{"formula": "P adatom on Cu(100)", "xc": "r²SCAN+rVV10", "remark": "this method missed its lab check on barriers", "lowest-barrier direction's hop activation energy [eV]": 1.167}
{"formula": "a single Ir adatom on Ir(111) with Mg in a quarter of its top layer", "xc": "r²SCAN+rVV10", "remark": "not checked against measurements; the added element's arrangement is assumed", "lowest-barrier direction's hop activation energy [eV]": 1.306, "surface exchange barrier [eV]": 1.123}